With r²SCAN, we obtain for TlLuS2 [No. 166] a hull distance of 0.0 meV atom⁻¹, a cohesive energy of the solid of 4.76 eV atom⁻¹, a calculated density of 7.35 g/cm^3 and an E_form (SOC) of -1.641 eV atom⁻¹.
With HSE06 + spin-orbit coupling, we obtain for mobile holes (h⁺) in P-copper(I) tetrathiomolybdate a highest power factor normalised by the relaxation time at 300 K with a Seebeck coefficient of magnitude no less than 100 microvolts per K of 16 ×10¹⁰ W/(m K² s).
With r2SCAN+rVV10, we obtain for TlPb2Cl5 [No. 14] a c_V(298 K) of 0.244 J/(g K).
With r²SCAN, we obtain for SrSnF6 [No. 225] a closest Sn–F contact distance of 1.97 Å and a closest Sr–F contact distance of 2.41 Å.
Calculations on Ti 2p core electrons in anti-rutile dititanium nitride (reference: titanium, in space group 194) with r²SCAN yield a binding energy relative to the Fermi level of 453.94 eV, a XPS chemical shift of 0.14 eV, an initial-state CLS of 0.00 eV and a final-state screening contribution to the chemical shift of 0.13 eV.
Calculations on AuInS [No. 14] (temp. 300 K) with r²SCAN yield a lattice contribution to the thermal conductivity of 7.6 W/(m·K), a κ_lat without phonon-isotope scattering of 7.6 W/(m·K), a κ_lat (grain size 100 nm) of 3.8 W/(m·K), a lattice component of thermal diffusivity of 4.5 mm²/s, a volumetric specific heat at constant volume of 1.68 MJ/(m³ K) and a C_v-weighted anharmonic phonon linewidth as % of frequency of 0.96.
With r2SCAN and r2SCAN+rVV10, we obtain for cinnabar (HgS) [P3221] (remark: signs depend on the cell's orientation) an electronic contribution to the Pockels coefficient r11 of 1.75 pm/V and an electronic contribution to the Pockels coefficient r41 of 0.00 pm/V.
With r2SCAN+rVV10, we obtain for YInSeS [No. 160] a one-dimensional rms displacement of Y atoms at 0 K of 0.043 Å, a one-dimensional rms displacement of In atoms at 0 K of 0.057 Å, a one-dimensional rms displacement of Se atoms at 0 K of 0.045 Å and a one-dimensional rms displacement of S atoms at 0 K of 0.055 Å.
With r²SCAN, we obtain for MoRu7 [P-6m2] a ħω_p of 6.2 eV, an RMS Fermi speed of 0.49 ×10⁶ m/s, a DOS at E_F summed over both spin channels of 0.84 per eV per atom, a λ_ep of 0.54, a λ_tr of 0.50 and a median phonon energy weighted by α_tr²F(ω)/ω of 24 meV.
Calculations on holmium stannate pyrochlore with r²SCAN (remark: without LO-TO splitting) yield a top zone-centre optical mode of 754 cm-1.
Calculations on pyrochlore Tm2Mn2O7 with r2SCAN+U yield a mean force-constant self-term for Tm of 228 N/m, a mean force-constant self-term for Mn of 431 N/m and a mean force-constant self-term for O of 228 N/m.
Calculations on Th(SO4)(OH)2 [No. 62] with r²SCAN yield a main Raman peak position of 1033 cm-1, an area percentage of the strongest Raman peak of 16, an absolute Raman scattering efficiency of the strongest line of 63 ×10⁻⁹ per cm per sr, a total Raman scattering efficiency S of 390 ×10⁻⁹ per cm per sr and an average electronic dielectric constant of 2.83.